compound	space group	case	theory	mass density [g cm⁻³]	cohesive energy [eV atom⁻¹]	electronic DOS g(E_F) [per eV per atom]
trigonal Ag2Zn	P-3m1	non-spin-polarized	r2SCAN	9.56	2.41	0.236